DFT results

As measured, LaP3O9 (amorphous) has a density of 3.26 g/cm³ (melt-quenched glass).
Q: What does r2SCAN give for LaP3O9 [C2/m]?
A: The density is 3.39 g/cm³, the energy above competing phases is 6 meV/atom and the cohesive energy is 5.77 eV/atom.

Task: estimate the r2SCAN+rVV10 result for rhombohedral CsGeBr3 [R3m].
Answer: change of the mean refractive index with pressure 228.02 10⁻³ per GPa, largest stress-optic coefficient 150.23 per TPa and largest acousto-optic figure of merit for longitudinal sound 1441.7 10⁻¹⁵ s³/kg

Task: estimate the r2SCAN+rVV10 result for cadmium hydroxide bromide [No. 186].
Answer: density-of-states mass of the electrons 0.27 mₑ, electron mass in the lightest direction 0.25 mₑ, electron mass in the heaviest direction 0.29 mₑ, electrons' distance to the next band at their edge 2.55 eV, density-of-states mass of the holes 6.79 mₑ and hole mass in the lightest direction 1.81 mₑ

Q: What does r2SCAN give for CaZn$_2$ [No. 191]?
A: The net magnetic moment is 0.00 μB per atom.

Q: What does PBE give for GaZr$_3$ [No. 62]?
A: The formation energy is -0.26 eV per atom.

Task: estimate the r2SCAN result for CuP$_2$YZn [No. 10].
Answer: density 5.27 g/cm³, cohesive energy 4.17 eV/atom and states at Fermi level 0.014 per eV per atom

Q: What does PBEsol give for Ge$_3$La [No. 166]?
A: The volume is 21.0 Å³ per atom.

Task: estimate the at 0 K, r2SCAN result for BaAlF5 [P212121].
Answer: largest clamped Pockels coefficient r 0.70 pm/V, clamped n³r in the best direction 2.3 pm/V and largest clamped n³r over the permittivity along the field 0.28 pm/V

Task: estimate the r2SCAN result for AlB$_2$Re$_3$Si$_3$ [No. 38].
Answer: formation energy -0.08 eV per atom

Task: estimate the r2SCAN result for AsBe [No. 11].
Answer: Debye mean of the sound speeds 4.10 km/s, highest sound speed in any direction 6.83 km/s, lowest sound speed in any direction 3.11 km/s, acoustic impedance of a polycrystal 26.1 MRayl and least lattice thermal conductivity at 300 K by Cahill's model 1.02 W/(m K)

Q: What does r2SCAN+rVV10 give for As$_2$BaZn$_4$ [No. 65]?
A: The volume is 20.0 Å³ per atom.

Task: estimate the r2SCAN+rVV10 result for Ba$_2$I$_2$O [No. 72].
Answer: theoretical Kane energy of the transition across the least direct gap 0.00 eV

Task: estimate the PBEsol result for collapsed tetragonal calcium iron arsenide.
Answer: formation energy -0.59 eV per atom

Task: estimate the r2SCAN result for B$_6$Pa [No. 221].
Answer: largest atomic moment 0.73 μB, magnetisation 0.00 T, size of the spin polarisation at Fermi level 0.0 % and lead of parallel spins over the best other order -27 meV per magnetic atom

Task: estimate the HSE06 result for BaCuScSe$_3$ [No. 63].
Answer: theoretical band gap 1.46 eV

Task: estimate the r2SCAN+rVV10 with independent particles and HSE06's gap, where absorption reaches 1 per μm result for F$_8$Hg$_3$O$_2$Sb$_2$ [No. 2].
Answer: photon energy at which absorption reaches 1 per μm 1.85 eV